Calculated properties

gaseous TeCl(OSiMe3), name: chloro(trimethylsiloxo)tellurium
functional: binary-encounter-Bethe (BEB) theory on G0W0 levels//ωB97X-D3(BJ)
remark: not checked against measurements
electron energy E<sub>max</sub> at peak ionization cross section: 68 eV

IrO2 (P42/mnm), Os on Ir's site
functional: DFT-r2SCAN
Bader charge on Os: 2.16 e
magnetic moment on the Os atom: 0 Bohr magnetons
relaxation volume: 0.2 Å3
d<sub>min</sub>(Os-O): 1.92 Å